DFT results

hexagonal cadmium sulfide, indium at the cadmium position (In(Cd)), μ_i = μ_i(pure element) for every species by HSE06 (remark: not checked against measurements) -> formation energy with Fermi level in mid gap -0.34 eV, most stable charge with Fermi level in mid gap 1 e, formation energy with Fermi level at valence band top (charge +1) -1.46 eV
YAG (YAG), magnesium at the aluminum position (Mg(Al)), Wyckoff 16a site with 6 O neighbours, mean distance 1.92 Å, chemical potentials set to the elemental phases by HSE06 (remark: not checked against measurements) -> formation energy with Fermi level in mid gap 1.94 eV, most stable charge with Fermi level in mid gap -1 e, formation energy with Fermi level at valence band top (charge +1) 3.52 eV, formation energy with Fermi level at valence band top (charge -1) 5.08 eV
ordered Ge0.25Si0.75 (P-4m2, #115), chromium interstitial (Cr(i)), chemically ordered alloy, elemental reservoirs (Δμ_i = 0 for all species) by r²SCAN with HSE06 band edges (remark: a lower state may be missing; not checked against measurements) -> formation energy with Fermi level in mid gap 1.67 eV, most stable charge with Fermi level in mid gap 1 e
3C-gallium phosphide, chlorine at the phosphorus position (Cl(P)), μ_i = μ_i(pure element) for every species by rev-vdW-DF2 with HSE06 band edges (remark: not checked against measurements) -> formation energy with Fermi level in mid gap 1.25 eV, most stable charge with Fermi level in mid gap 2 e